DFT results

Within r2SCAN, harmonic, β-Ta2N is found to have a r2SCAN frequency of the lowest optical mode at Γ (negative values denote imaginary frequencies) of 114 cm⁻¹, a r2SCAN maximum zone-center phonon frequency without the nonanalytic correction of 618 cm⁻¹, a lowest wavenumber of the cell-doubling phonons calculated with r2SCAN (negative if imaginary) of 61 cm⁻¹, a r2SCAN imaginary soft-mode frequency (most negative value, 0 if none) of 0 cm⁻¹, a phonon cutoff frequency from r2SCAN of 631 cm⁻¹ and a mean phonon wavenumber at the r²SCAN level of 296 cm⁻¹.
Within r2SCAN, harmonic, Al2Cr3Ge4 (Fdd2) is found to have a r2SCAN frequency of the lowest optical mode at Γ (negative values denote imaginary frequencies) of 97 cm⁻¹, a r2SCAN maximum zone-center phonon frequency without the nonanalytic correction of 368 cm⁻¹, a lowest wavenumber of the cell-doubling phonons calculated with r2SCAN (negative if imaginary) of 67 cm⁻¹, a r2SCAN imaginary soft-mode frequency (most negative value, 0 if none) of 0 cm⁻¹, a phonon cutoff frequency from r2SCAN of 368 cm⁻¹ and a mean phonon wavenumber at the r²SCAN level of 200 cm⁻¹.
Re4Mo3W (Pmm2) was studied in r2SCAN, harmonic, where its r2SCAN frequency of the lowest optical mode at Γ (negative values denote imaginary frequencies) equals 87 cm⁻¹, its r2SCAN maximum zone-center phonon frequency without the nonanalytic correction equals 267 cm⁻¹, its lowest wavenumber of the cell-doubling phonons calculated with r2SCAN (negative if imaginary) equals 41 cm⁻¹, its r2SCAN imaginary soft-mode frequency (most negative value, 0 if none) equals 0 cm⁻¹, its phonon cutoff frequency from r2SCAN equals 275 cm⁻¹ and its mean phonon wavenumber at the r²SCAN level equals 148 cm⁻¹.
InHfScN (P-6m2) was studied in r2SCAN, harmonic, where its r2SCAN frequency of the lowest optical mode at Γ (negative values denote imaginary frequencies) equals 57 cm⁻¹, its r2SCAN maximum zone-center phonon frequency without the nonanalytic correction equals 519 cm⁻¹, its lowest wavenumber of the cell-doubling phonons calculated with r2SCAN (negative if imaginary) equals 31 cm⁻¹, its r2SCAN imaginary soft-mode frequency (most negative value, 0 if none) equals 0 cm⁻¹, its phonon cutoff frequency from r2SCAN equals 527 cm⁻¹ and its mean phonon wavenumber at the r²SCAN level equals 247 cm⁻¹.
Within harmonic phonons (r2SCAN, with PBEsol+U's Born charges), MoBO3 (R-3c) is found to have a r2SCAN frequency of the lowest optical mode at Γ (negative values denote imaginary frequencies) of 217 cm⁻¹, a r2SCAN maximum zone-center phonon frequency without the nonanalytic correction of 1261 cm⁻¹, a lowest wavenumber of the cell-doubling phonons calculated with r2SCAN (negative if imaginary) of 129 cm⁻¹, a r2SCAN imaginary soft-mode frequency (most negative value, 0 if none) of 0 cm⁻¹, a phonon cutoff frequency from r2SCAN of 1360 cm⁻¹ and a mean phonon wavenumber at the r²SCAN level of 541 cm⁻¹.
LaCuSi3 (I4mm) was studied in r2SCAN, harmonic, where its r2SCAN frequency of the lowest optical mode at Γ (negative values denote imaginary frequencies) equals 113 cm⁻¹, its r2SCAN maximum zone-center phonon frequency without the nonanalytic correction equals 351 cm⁻¹, its lowest wavenumber of the cell-doubling phonons calculated with r2SCAN (negative if imaginary) equals 57 cm⁻¹, its r2SCAN imaginary soft-mode frequency (most negative value, 0 if none) equals 0 cm⁻¹, its phonon cutoff frequency from r2SCAN equals 351 cm⁻¹ and its mean phonon wavenumber at the r²SCAN level equals 196 cm⁻¹.
Within r2SCAN, harmonic, Sc2LiO3 (P-3m1) (at: M) is found to have a r2SCAN frequency of the lowest optical mode at Γ (negative values denote imaginary frequencies) of 160 cm⁻¹, a r2SCAN maximum zone-center phonon frequency without the nonanalytic correction of 608 cm⁻¹, a lowest wavenumber of the cell-doubling phonons calculated with r2SCAN (negative if imaginary) of 60 cm⁻¹, a r2SCAN imaginary soft-mode frequency (most negative value, 0 if none) of -56 cm⁻¹, a phonon cutoff frequency from r2SCAN of 616 cm⁻¹ and a lowest phonon frequency at the M point (r2SCAN, negative if imaginary) of 160 cm⁻¹.
Ti2LiN3 (Immm) was studied in r2SCAN, harmonic, where its r2SCAN frequency of the lowest optical mode at Γ (negative values denote imaginary frequencies) equals 136 cm⁻¹, its r2SCAN maximum zone-center phonon frequency without the nonanalytic correction equals 691 cm⁻¹, its lowest wavenumber of the cell-doubling phonons calculated with r2SCAN (negative if imaginary) equals 63 cm⁻¹, its r2SCAN imaginary soft-mode frequency (most negative value, 0 if none) equals 0 cm⁻¹, its phonon cutoff frequency from r2SCAN equals 751 cm⁻¹ and its mean phonon wavenumber at the r²SCAN level equals 410 cm⁻¹.
Within r2SCAN+rVV10, harmonic, Mo2ScS4Cl3 (P312) is found to have a r2SCAN frequency of the lowest optical mode at Γ (negative values denote imaginary frequencies) of 11 cm⁻¹, a r2SCAN maximum zone-center phonon frequency without the nonanalytic correction of 473 cm⁻¹, a lowest wavenumber of the cell-doubling phonons calculated with r2SCAN (negative if imaginary) of 6 cm⁻¹, a r2SCAN imaginary soft-mode frequency (most negative value, 0 if none) of 0 cm⁻¹, a phonon cutoff frequency from r2SCAN of 474 cm⁻¹ and a mean phonon wavenumber at the r²SCAN level of 253 cm⁻¹.
Within r2SCAN, harmonic, TiZrYN3 (P3m1) is found to have a r2SCAN frequency of the lowest optical mode at Γ (negative values denote imaginary frequencies) of 142 cm⁻¹, a r2SCAN maximum zone-center phonon frequency without the nonanalytic correction of 535 cm⁻¹, a lowest wavenumber of the cell-doubling phonons calculated with r2SCAN (negative if imaginary) of 93 cm⁻¹, a r2SCAN imaginary soft-mode frequency (most negative value, 0 if none) of 0 cm⁻¹, a phonon cutoff frequency from r2SCAN of 569 cm⁻¹ and a mean phonon wavenumber at the r²SCAN level of 339 cm⁻¹.
orthorhombic FeCaO3 was studied in r2SCAN, harmonic, where its r2SCAN frequency of the lowest optical mode at Γ (negative values denote imaginary frequencies) equals -233 cm⁻¹, its r2SCAN imaginary soft-mode frequency (most negative value, 0 if none) equals -233 cm⁻¹ and its phonon cutoff frequency from r2SCAN equals 583 cm⁻¹.
Within r2SCAN+rVV10, harmonic, Hf4NbTe2 (I4/mmm) is found to have a r2SCAN frequency of the lowest optical mode at Γ (negative values denote imaginary frequencies) of 43 cm⁻¹, a r2SCAN maximum zone-center phonon frequency without the nonanalytic correction of 192 cm⁻¹, a lowest wavenumber of the cell-doubling phonons calculated with r2SCAN (negative if imaginary) of -59 cm⁻¹, a r2SCAN imaginary soft-mode frequency (most negative value, 0 if none) of -59 cm⁻¹ and a phonon cutoff frequency from r2SCAN of 207 cm⁻¹.
NaHg (Pm-3m) was studied in r2SCAN+rVV10, harmonic, where its r2SCAN frequency of the lowest optical mode at Γ (negative values denote imaginary frequencies) equals 142 cm⁻¹, its r2SCAN maximum zone-center phonon frequency without the nonanalytic correction equals 142 cm⁻¹, its lowest wavenumber of the cell-doubling phonons calculated with r2SCAN (negative if imaginary) equals -20 cm⁻¹, its r2SCAN imaginary soft-mode frequency (most negative value, 0 if none) equals -20 cm⁻¹ and its phonon cutoff frequency from r2SCAN equals 173 cm⁻¹.
MgTe2 (Pnnm) (element: Te) was studied in r2SCAN+rVV10, harmonic, where its r2SCAN frequency of the lowest optical mode at Γ (negative values denote imaginary frequencies) equals 38 cm⁻¹, its r2SCAN maximum zone-center phonon frequency without the nonanalytic correction equals 231 cm⁻¹, its lowest wavenumber of the cell-doubling phonons calculated with r2SCAN (negative if imaginary) equals 16 cm⁻¹, its r2SCAN imaginary soft-mode frequency (most negative value, 0 if none) equals 0 cm⁻¹, its phonon cutoff frequency from r2SCAN equals 264 cm⁻¹ and its mean phonon wavenumber at the r²SCAN level equals 133 cm⁻¹.
monoclinic NbTbO4 was studied in r2SCAN, harmonic, where its r2SCAN frequency of the lowest optical mode at Γ (negative values denote imaginary frequencies) equals 119 cm⁻¹, its r2SCAN maximum zone-center phonon frequency without the nonanalytic correction equals 812 cm⁻¹, its lowest wavenumber of the cell-doubling phonons calculated with r2SCAN (negative if imaginary) equals 66 cm⁻¹, its r2SCAN imaginary soft-mode frequency (most negative value, 0 if none) equals 0 cm⁻¹, its phonon cutoff frequency from r2SCAN equals 843 cm⁻¹ and its mean phonon wavenumber at the r²SCAN level equals 362 cm⁻¹.
Within r2SCAN, harmonic, Ag2BeSiO4 (P1) (element: Ag) is found to have a r2SCAN frequency of the lowest optical mode at Γ (negative values denote imaginary frequencies) of 52 cm⁻¹, a r2SCAN maximum zone-center phonon frequency without the nonanalytic correction of 977 cm⁻¹, a lowest wavenumber of the cell-doubling phonons calculated with r2SCAN (negative if imaginary) of 40 cm⁻¹, a r2SCAN imaginary soft-mode frequency (most negative value, 0 if none) of 0 cm⁻¹, a phonon cutoff frequency from r2SCAN of 998 cm⁻¹ and a mean phonon wavenumber at the r²SCAN level of 413 cm⁻¹.